Computed values

Compound & System & Functional & Remark & Result \\
\hline
amorphous Ge–Si–Te–Se (32 at.% Ge, 10 at.% Si, 36.5 at.% Te and 21.5 at.% Se) & - & HSE & a learned potential made the glass & theoretical band gap (tail states excluded) 1.584 eV \\
amorphous Al2O3 & Ti on Al's site, mean over sites & HSE & this method missed its lab check; a learned potential made the glass & +1 → 0 charge transition level above the valence band top, atoms fixed in the relaxed structure of charge state +1 4.84 eV; EC − Et, vertical transition +1 → 0 0.63 eV; 0 → +1 charge transition level above the valence band top, atoms fixed in the relaxed structure of charge state 0 1.76 eV; EC − Et, vertical transition 0 → +1 3.71 eV; -1 → 0 charge transition level above the valence band top, atoms fixed in the relaxed structure of charge state -1 3.47 eV; EC − Et, vertical transition -1 → 0 1.99 eV \\
amorphous silicon scandium oxynitride (Si₀.₉Sc₀.₁O₁.₀₃₇N₀.₆₀₉) & - & a learned potential & - & specific mass 2.686 g/cm³; total atom concentration 77.982 atoms/nm³; average cation coordination number 4.120 \\
amorphous Ge–Sb–Te–Se (31 at.% Ge, 37 at.% Sb, 27 at.% Te and 5 at.% Se) & - & r2SCAN+rVV10 & a learned potential made the glass & specific mass 5.71 g/cm³ \\